Calculated properties

formula; symmetry; method; result
AlLiSe2; Pna2_1, No. 33; Boltzmann equation in r2SCAN; "wave-like tunneling fraction of the lattice thermal conductivity at 300 K from the Boltzmann transport equation with r2SCAN 1.17 %; ratio of maximum to minimum directional lattice thermal conductivity at 300 K from the Boltzmann transport equation with the r2SCAN functional 1.14; smallest principal value of the lattice thermal conductivity tensor at 300 K from the Boltzmann transport equation with r²SCAN 8.59 W/m·K; mean relative phonon linewidth at 300 K (BTE, r2SCAN) 1.25 %; κl,avg at T = 300 K (r²SCAN) 9.06 W/m·K"
Pb3Au; I-42m, No. 121; r2SCAN+rVV10; "shear modulus of elasticity 13 GPa; tensile modulus 36 GPa"